{"compound": "V5Sb4", "space_group": "I4/m", "system": "(110) face", "method": "RPBE", "DFT (RPBE) adsorption energy for H* [eV]": 0.499}
{"compound": "Ag16ScGa15Se24S8", "space_group": "P1", "method": "HSE06 hybrid DFT", "computed band-gap energy [eV]": 1.69}
{"compound": "ZrFe15Pt40", "space_group": "P1", "method": "r2SCAN meta-GGA", "bulk modulus B [GPa]": 228}
{"compound": "Ti3Cu2O", "space_group": "P4_132", "system": "(310) face", "method": "DFT (PBEsol)", "work function φ [eV]": 3.96}
{"compound": "Ba5In4Te4S7", "space_group": "Imm2", "method": "r2SCAN+rVV10", "remark": "no self-trapped carrier was found", "E_ST(h⁺) [eV]": 0.00}
{"compound": "AgZnGaSe3", "space_group": "C222_1", "method": "r2SCAN meta-GGA", "E_f [eV/atom]": -0.63}
{"compound": "K3U4O12", "space_group": "Im-3m", "method": "r2SCAN+rVV10", "ρ_calc [g/cc]": 6.81, "E_hull (compound itself excluded from the hull) [meV/atom]": 31, "cohesion energy [eV/atom]": 6.43}
{"compound": "Y16InRu15O48", "space_group": "P-1", "method": "r2SCAN meta-GGA", "ρ_calc [g/cc]": 6.88, "E_hull (compound itself excluded from the hull) [meV/atom]": 82, "cohesion energy [eV/atom]": 6.19}
{"compound": "Zn16Se15Br", "space_group": "Cm", "method": "r2SCANh", "E_f [eV/atom]": -0.83}
{"compound": "stannite-type CuZn2GaS4", "method": "r2SCAN meta-GGA", "m*_DOS,e [m_e]": 0.19, "hole DOS mass [m_e]": 1.36, "smallest vertical gap to the next band up among states near the conduction band edge [eV]": 0.97, "minimum directional electron effective mass [m_e]": 0.20, "maximum directional electron effective mass [m_e]": 0.20, "absolute CBM offset between spin channels [eV]": 0.00}
{"compound": "Li12Fe3Sn(HPO4)4(PO4)4", "space_group": "P-1", "method": "r2SCAN+U", "remark": "the magnetic order is undecided", "net magnetic moment μ [μB/atom]": 0.07}
{"compound": "KCaPt6B2", "space_group": "P6/mmm", "method": "r2SCAN+rVV10", "bulk modulus B [GPa]": 167}
{"compound": "SrTi(PO4)2", "space_group": "C2/c", "experiment": "SrTi(PO4)2 (phase not stated): optical gap = 3.6 eV (UV absorption edge, UV-Vis absorption)", "method": "HSE06 hybrid DFT", "computed band-gap energy [eV]": 4.54}
{"compound": "V3Ga2C", "space_group": "P4_132", "system": "interstitial magnesium", "method": "r2SCAN meta-GGA", "remark": "with one V atom pushed out of its site", "intercalation voltage for one added Mg atom [V]": -3.37, "V(host + one Mg atom) − V(host) [Å^3]": 24.0}
{"compound": "double perovskite Ba2LuSbO6", "system": "(100) face", "method": "HSE06, as a correction to r2SCAN+rVV10", "remark": "from the mean of two faces 1.5 eV apart", "ionization energy I from DFT-HSE06 [eV]": 5.73, "HSE06 electron affinity [eV]": 0.27}
{"compound": "Zr2Co2Zn", "space_group": "P4/mbm", "system": "(211) surface", "method": "r2SCAN meta-GGA", "surface formation energy [J/m²]": 1.88}